Simulation summary

Task: estimate the r2SCAN+D3(BJ) result for a neutral Zn vacancy in ZnC [P-3m1] (36-atom cell).
Answer: density of states within about 0.4 eV of the Fermi level 0.158 states/eV per atom